amorphous InGaZnO4, O vacancy (charge +1; the missing O was bonded to 2 Ga and 1 Zn; nearest metals Ga at 1.8 Å, Ga at 1.8 Å, Zn at 2.4 Å, Ga at 3.9 Å and In at 3.9 Å) / HSE06 on r2SCAN geometries (remark: not checked against measurements; a learned potential made the glass; this form is never the stable one in HSE06) / standard deviation of the whole ESR pattern from In, Ga and H hyperfine splittings 41.1 mT / standard deviation of the whole ESR pattern from In, Ga and H hyperfine splittings (without the nucleus that adds most) 23.9 mT / participation ratio of the spin (as a share of a cell of about 170 atoms) 0.047